Computed values

LDA gives a (100)-oriented surface of ordered Mg₀.₅Zn₀.₅O (P4̄m2, #115) (film thickness 4.9 Å) a CBM depth below vacuum of 3.9 eV.
LDA predicts that a (010) film of NiCu2Al2 (about 7 Å thick ({001} on the underlying tetragonal axes), with Ga for the outermost Al) has a D(E) averaged from about 0.2 eV below to about 0.2 eV above EF of 0.369 states/eV per atom.